{"compound": "rearranged form of amorphous SiO2 with free OH, then modified (added HF: 0.7 per nm²)", "system": "recoil ejection of SiF(OH) from the surface, kick along the outward normal to the group SiF(OH) as a whole, which has 2 Si-O bonds to the surface and whose Si lies 1.39 Å below the highest atom, 1.45 nm² cell at 0 K", "method": "r2SCAN molecular dynamics", "remark": "not checked against measurements; a learned potential made the glass", "outward kinetic energy left to the SiFO(OH) once it has escaped (estimated after a recoil of 18.65 eV) [eV]": 0.29, "outward kinetic energy left to the SiFO(OH) once it has escaped (estimated after a recoil of 19.68 eV) [eV]": 1.20}